First-principles data

PBE0@PBE predicts that Os2Si3 (space group #60) has a calculated smallest direct gap of 2.164 eV. Experimentally, Os2Si3 (Pbcn) has a band gap of 2.3 eV (orthorhombic).